Task: estimate the SG4 result for the (110) facet of Y₂PtAl (No. 123) (7.5 Å thin film).
Answer: calculated band gap 0.00 eV

Q: What does N12-SX give for the (11-20) surface of β-SrCN2 (R-3m) (3.9 Å film)?
A: The calculated band gap is 4.02 eV.

Task: estimate the HSE result for RbKCd2As2 (P-3m1).
Answer: calculated band gap 0.40 eV

Task: estimate the HISS result for the (101) facet of La₅In₃ (No. 140) (8.3 Å thin film).
Answer: calculated band gap 0.00 eV